Simulation summary

When Ga3 Hf2 O3 Zr4 (P1) is calculated with HSE06, the density of states N(E) averaged over approximately E_F ± 0.4 eV is 0.516 states/eV per atom and the alloy formation enthalpy from the R3m parent compounds Hf2GaO and Zr2GaO is -2.132 meV atom⁻¹. We ran r2SCAN on S4 Ta1 (P4/mcc) and found that its volume per atom is 19 Å3/atom. When TiTaB2 (Amm2) is calculated with SevenNet-l3i5 (machine-learned potential), the lowest zone-center optical phonon frequency (negative if imaginary) is 209.4 cm-1. When Cu2 In1 Sn4 (R-3m) ((11-20) biaxial strain, ε = +2%) is calculated with PBEsol, the volume per atom is 23 Å3/atom.